ωB97X-D3(BJ) gives the transition state of the gas-phase reaction Al(CH3)3 + Si(OH)(NH2)3 → Al(OSi(NH2)3)(CH3)2 + CH4 (singlet path; second reactant: a molecular model of a silanol on nitride; surface modeled: silicon nitride) an absolute value of the imaginary frequency of 1220 cm-1, an Al–H distance for the extra bond between the two reactants of 1.81 Å, an order of the additional aluminum-hydrogen bond between the two reacting species from Mayer analysis of 0.15 and a sum of Hirshfeld atomic charges Σq over the fragment from reactant 1 of -0.05 e.
ωB97X-D3(BJ) predicts that the transition state of the gas-phase reaction Si(CH3)3(OCH3) + Si(OH)3(Si(OH)3) → Si(CH3)3(Si(OH)3) + Si(OH)3(OCH3) (singlet path; second reactant: a molecular model of an oxygen vacancy, which is an Si-Si bond; surface modeled: silica) has an absolute value of the imaginary frequency of 98 cm-1 and a sum of Hirshfeld atomic charges Σq over the fragment from reactant 1 of 0.28 e.
ωB97X-D3(BJ) predicts that the transition state of the gas-phase reaction CH3CH2OH + Si(NH2)4 → NH3 + Si(NH2)3(OCH2CH3) (singlet path; second reactant: a molecular model of an amino group; surface modeled: silicon nitride) has an absolute value of the imaginary frequency of 960 cm-1 and a sum of Hirshfeld atomic charges Σq over the fragment from reactant 1 of -0.09 e.
ωB97X-D3(BJ) predicts that the transition state of the gas-phase abstraction RhCl(CO)2 + SiCl3 → Rh(CO)2 + SiCl4 (doublet path) has an absolute value of the imaginary frequency of 89 cm-1, a Rh–Si distance for the extra bond between the two reactants of 2.28 Å, an order of the additional rhodium-silicon bond between the two reacting species from Mayer analysis of 0.74, a Rh–Cl distance for the extra bond between the two reactants of 2.55 Å, an order of the additional rhodium-chlorine bond between the two reacting species from Mayer analysis of 0.42 and a sum of Hirshfeld atomic charges Σq over the fragment from reactant 1 of 0.07 e.
ωB97X-D3(BJ) predicts that the first-order saddle point along the gas-phase oxidative-addition pathway from Ru(CO)4 + CH4 to RuH(CH3)(CO)4 (via the spin-singlet route) has an absolute value of the imaginary frequency of 1046 cm-1 and a sum of Hirshfeld atomic charges Σq over the fragment from reactant 1 of 0.07 e.
ωB97X-D3(BJ) gives the TS of the ligand exchange Ir(CH2CHCH2)(CO)3(g) + Al(CH3)3(g) → Ir(CH3)(CO)3(g) + Al(CH2CHCH2)(CH3)2(g) (via the spin-singlet route) an absolute value of the imaginary frequency of 172 cm-1 and a sum of Hirshfeld atomic charges Σq over the fragment from reactant 1 of -0.01 e.
ωB97X-D3(BJ) gives the transition state of the gas-phase addition WO2Cl2 + SiH4 → WH(O)(SiH3O)Cl2 (singlet path) an absolute value of the imaginary frequency of 292 cm-1, a W–Si distance for the extra bond between the two reactants of 2.84 Å, an order of the additional tungsten-silicon bond between the two reacting species from Mayer analysis of 0.25 and a sum of Hirshfeld atomic charges Σq over the fragment from reactant 1 of -0.08 e.
ωB97X-D3(BJ) predicts that the transition state for the gas-phase abstraction reaction SiH(CH3)3 + OH → Si(CH3)3 + H2O (reaction path with 2S+1 = 2) has an absolute value of the imaginary frequency of 104 cm-1, a sum of Hirshfeld atomic charges Σq over the fragment from reactant 1 of -0.01 e and a net spin population (α − β) on the first reactant moiety of 0.03.
ωB97X-D3(BJ) predicts that the transition state of the gas-phase reaction Mo(MeCp)(CO)2(NO) + Si(NH2)4 → Mo(NH2)(CO)2(NO) + Si(NH2)3(cyclo[C(CH3)CHCHCHCH]) (singlet path, step 2 of 2; second reactant: a molecular model of an amino group; surface modeled: silicon nitride) (remark: another of the model's groups binds in the highest saddle, which may lie too low) has an absolute value of the imaginary frequency of 53 cm-1, a Mo–N distance for the extra bond between the two reactants of 2.29 Å, an order of the additional molybdenum-nitrogen bond between the two reacting species from Mayer analysis of 0.40 and a sum of Hirshfeld atomic charges Σq over the fragment from reactant 1 of 0.03 e.
ωB97X-D3(BJ) gives the transition state of the gas-phase reaction CoCp2 + SiH(NH2)3 → CoHCp + Si(NH2)3(cyclo[CHCHCHCHCH]) (quartet path; second reactant: a molecular model of a hydride on nitride; surface modeled: silicon nitride) (remark: another of the model's groups binds in the highest saddle, which may lie too low) an absolute value of the imaginary frequency of 62 cm-1, a Co–N distance for the extra bond between the two reactants of 2.11 Å, an order of the additional cobalt-nitrogen bond between the two reacting species from Mayer analysis of 0.45, a Co–Si distance for the extra bond between the two reactants of 2.66 Å, an order of the additional cobalt-silicon bond between the two reacting species from Mayer analysis of 0.23 and a sum of Hirshfeld atomic charges Σq over the fragment from reactant 1 of 0.04 e.
ωB97X-D3(BJ) gives the transition state of the gas-phase oxidative addition IrCp(CO) + H2 → IrH2Cp(CO) (triplet path) an absolute value of the imaginary frequency of 563 cm-1, a sum of Hirshfeld atomic charges Σq over the fragment from reactant 1 of -0.02 e and a net spin population (α − β) on the first reactant moiety of 1.88.
ωB97X-D3(BJ) gives the transition state of the gas-phase reaction Si(CH3)3(NHSi(CH3)3) + Si(O)(OSiH3)3 → Si(CH2)(CH3)2(NHSi(CH3)3) + Si(OH)(OSiH3)3 (doublet path; second reactant: a molecular model of a non-bridging oxygen, which is an Si-O radical; surface modeled: silica) an absolute value of the imaginary frequency of 312 cm-1, a sum of Hirshfeld atomic charges Σq over the fragment from reactant 1 of 0.12 e and a net spin population (α − β) on the first reactant moiety of 0.27.
ωB97X-D3(BJ) gives the first-order saddle point on the gas-phase protolysis pathway from MoO2I2 + N2H4 to MoO2(NH2NH)I + HI (step 1 of the 2-step singlet mechanism) an absolute value of the imaginary frequency of 21 cm-1, an I–H distance for the extra bond between the two reactants of 2.31 Å, an order of the additional iodine-hydrogen bond between the two reacting species from Mayer analysis of 0.28 and a sum of Hirshfeld atomic charges Σq over the fragment from reactant 1 of -0.38 e.
ωB97X-D3(BJ) gives the transition state of the gas-phase protolysis TaCl5 + HI → TaCl4I + HCl (singlet path) an absolute value of the imaginary frequency of 595 cm-1 and a sum of Hirshfeld atomic charges Σq over the fragment from reactant 1 of -0.06 e.
ωB97X-D3(BJ) predicts that the transition state of the gas-phase abstraction Ru(PhEt)(chd) + H → Ru(cyclo[CH2CHCHCHCHCH])(PhEt) + H2 (doublet path; PhEt: ethylbenzene, chd: 1,3-cyclohexadiene) has an absolute value of the imaginary frequency of 1172 cm-1, a sum of Hirshfeld atomic charges Σq over the fragment from reactant 1 of 0.05 e and a net spin population (α − β) on the first reactant moiety of 0.55.
ωB97X-D3(BJ) gives the transition state of the gas-phase reaction Hf(MeCp)2(CH3)2 + cyclo[OSiH2OSiH2OSiH2] → Hf(OSiH2OSiH2OSiH2CH3)(MeCp)2(CH3) (singlet path; second reactant: a molecular model of a siloxane ring of three Si; surface modeled: silica) an absolute value of the imaginary frequency of 114 cm-1 and a sum of Hirshfeld atomic charges Σq over the fragment from reactant 1 of 0.12 e.
ωB97X-D3(BJ) gives the transition state of the gas-phase abstraction Ru(cymene)(chd) + H → Ru(cyclo[CH2CHCHCHCHCH])(cymene) + H2 (doublet path; chd: 1,3-cyclohexadiene, cymene: p-cymene) an absolute value of the imaginary frequency of 1168 cm-1, a sum of Hirshfeld atomic charges Σq over the fragment from reactant 1 of 0.05 e and a net spin population (α − β) on the first reactant moiety of 0.55.
ωB97X-D3(BJ) predicts that the first-order saddle point on the gas-phase protolysis pathway from Ga(CH3)3 + H2O2 to Ga(CH3)2(OOH) + CH4 (via the spin-singlet route) has an absolute value of the imaginary frequency of 1241 cm-1 and a sum of Hirshfeld atomic charges Σq over the fragment from reactant 1 of 0.08 e.
ωB97X-D3(BJ) gives the transition state of the gas-phase reaction Hf(N(CH3)2)3Cp + Si(OH)(NH2)3 → Hf(OSi(NH2)3)(N(CH3)2)3 + CpH (singlet path; second reactant: a molecular model of a silanol on nitride; surface modeled: silicon nitride) (remark: another of the model's groups binds in the highest saddle, which may lie too low) an absolute value of the imaginary frequency of 1365 cm-1, a Hf–N distance for the extra bond between the two reactants of 2.49 Å, an order of the additional hafnium-nitrogen bond between the two reacting species from Mayer analysis of 0.37 and a sum of Hirshfeld atomic charges Σq over the fragment from reactant 1 of -0.09 e.
ωB97X-D3(BJ) gives the TS of the ligand exchange Al(C2H5)3(g) + Si2H6(g) → AlH(C2H5)2(g) + CH3CH2SiH2SiH3(g) (via the spin-singlet route) an absolute value of the imaginary frequency of 317 cm-1, an Al–Si distance for the extra bond between the two reactants of 2.59 Å, an order of the additional aluminum-silicon bond between the two reacting species from Mayer analysis of 0.28 and a sum of Hirshfeld atomic charges Σq over the fragment from reactant 1 of 0.06 e.
ωB97X-D3(BJ) predicts that the transition state of the gas-phase ligand exchange RhCl(CO)2 + Si2H6 → RhH(CO)2 + SiH3SiH2Cl (singlet path, step 2 of 2) has an absolute value of the imaginary frequency of 80 cm-1, a Rh–Si distance for the extra bond between the two reactants of 2.53 Å, an order of the additional rhodium-silicon bond between the two reacting species from Mayer analysis of 0.45 and a sum of Hirshfeld atomic charges Σq over the fragment from reactant 1 of 0.08 e.
ωB97X-D3(BJ) gives the transition state for the gas-phase abstraction reaction GeCl4 + SiH3 → GeCl3 + SiH3Cl (reaction path with 2S+1 = 2) an absolute value of the imaginary frequency of 376 cm-1, a Ge–Si distance for the extra bond between the two reactants of 4.82 Å, an order of the additional germanium-silicon bond between the two reacting species from Mayer analysis of 0.12, a sum of Hirshfeld atomic charges Σq over the fragment from reactant 1 of -0.09 e and a net spin population (α − β) on the first reactant moiety of 0.43.
ωB97X-D3(BJ) gives the transition state of the gas-phase insertion WH2Cp2 + SiH2 → WH(SiH3)Cp2 (via the spin-singlet route) an absolute value of the imaginary frequency of 730 cm-1 and a sum of Hirshfeld atomic charges Σq over the fragment from reactant 1 of 0.33 e.
ωB97X-D3(BJ) gives the TS of the ligand exchange TiI4(g) + TiCl4(g) → TiClI3(g) + TiCl3I(g) (step 1 of the 2-step singlet mechanism) an absolute value of the imaginary frequency of 53 cm-1 and a sum of Hirshfeld atomic charges Σq over the fragment from reactant 1 of 0.08 e.
ωB97X-D3(BJ) predicts that the transition state for HF + cyclo[OSiH2OSiH2OSiH2OSiH2] → HOSiH2OSiH2OSiH2OSiH2F in the gas phase (singlet path; second reactant: a molecular model of a siloxane ring of four Si; surface modeled: silica) has an absolute value of the imaginary frequency of 646 cm-1 and a sum of Hirshfeld atomic charges Σq over the fragment from reactant 1 of -0.06 e.
ωB97X-D3(BJ) gives the transition state of the gas-phase protolysis Ir(C2H4)2Cp + HI → Ir(C2H4)2I + CpH (via the spin-singlet route) an absolute value of the imaginary frequency of 76 cm-1, an Ir–H distance for the extra bond between the two reactants of 2.11 Å, an order of the additional iridium-hydrogen bond between the two reacting species from Mayer analysis of 0.16 and a sum of Hirshfeld atomic charges Σq over the fragment from reactant 1 of 0.60 e.
ωB97X-D3(BJ) gives the transition state of the gas-phase abstraction WH2Cp2 + H → WHCp2 + H2 (reaction path with 2S+1 = 2) an absolute value of the imaginary frequency of 335 cm-1, a W–H distance for the extra bond between the two reactants of 1.94 Å, an order of the additional tungsten-hydrogen bond between the two reacting species from Mayer analysis of 0.30, a sum of Hirshfeld atomic charges Σq over the fragment from reactant 1 of -0.01 e and a net spin population (α − β) on the first reactant moiety of 0.97.
ωB97X-D3(BJ) gives the transition state of the gas-phase abstraction Ir(MeCp)(chd) + H → Ir(cyclo[C(CH2)CHCHCHCH])(chd) + H2 (doublet path; chd: 1,3-cyclohexadiene) an absolute value of the imaginary frequency of 1465 cm-1, a sum of Hirshfeld atomic charges Σq over the fragment from reactant 1 of 0.03 e and a net spin population (α − β) on the first reactant moiety of 0.57.
ωB97X-D3(BJ) predicts that the transition state of the gas-phase ligand exchange Mo(CH2CHCH2)Cp(CO)2 + Si2H6 → MoHCp(CO)2 + CH2CHCH2SiH2SiH3 (singlet path) has an absolute value of the imaginary frequency of 294 cm-1, a Mo–Si distance for the extra bond between the two reactants of 2.89 Å, an order of the additional molybdenum-silicon bond between the two reacting species from Mayer analysis of 0.36 and a sum of Hirshfeld atomic charges Σq over the fragment from reactant 1 of 0.23 e.
ωB97X-D3(BJ) predicts that the transition state of the gas-phase oxidative addition Rh(acac)(cod) + HI → RhH(acac)(cod)I (singlet path; acac: acetylacetonate, cod: 1,5-cyclooctadiene) has an absolute value of the imaginary frequency of 116 cm-1 and a sum of Hirshfeld atomic charges Σq over the fragment from reactant 1 of 0.17 e.
ωB97X-D3(BJ) predicts that the transition state of the gas-phase oxygen transfer Co(CO)3 + N2O → CoO(CO)3 + N2 (quartet path) has an absolute value of the imaginary frequency of 212 cm-1, a Co···N separation in the shorter of the additional bonds joining the reactants of 2.13 Å, a Mayer bond order of the shorter additional Co-N bond between the two reactants of 0.37, a r(Co-N) for the longer additional inter-reactant bond of 2.27 Å, a Mayer bond order of the longer additional Co-N bond between the two reactants of 0.33 and a sum of Hirshfeld atomic charges Σq over the fragment from reactant 1 of 0.48 e.
ωB97X-D3(BJ) gives the transition state of the gas-phase ligand exchange Pt(acac)2 + SiH2Cl2 → Pt(acac)Cl + SiH2ClOC(CH3)(CHC(CH3)(O)) (singlet path, step 2 of 2; acac: acetylacetonate) an absolute value of the imaginary frequency of 98 cm-1 and a sum of Hirshfeld atomic charges Σq over the fragment from reactant 1 of 0.22 e.